DFT results

- Li2Ta3Nb3O16 [C2]: rev-vdW-DF2 (remark: doubtful: it includes the strain energy of another functional's geometry) mixing enthalpy with respect to C2/c LiTa₃O₈ and C2/c LiNb₃O₈ 1.205 meV/atom
- LiTa₂NbO₈ [C2]: rev-vdW-DF2 (remark: doubtful: it includes the strain energy of another functional's geometry) mixing enthalpy with respect to C2/c LiTa₃O₈ and C2/c LiNb₃O₈ -2.211 meV/atom
- Li₂TaNb₅O₁₆ [P1]: rev-vdW-DF2 (remark: doubtful: it includes the strain energy of another functional's geometry) mixing enthalpy with respect to C2/c LiTa₃O₈ and C2/c LiNb₃O₈ 2.278 meV/atom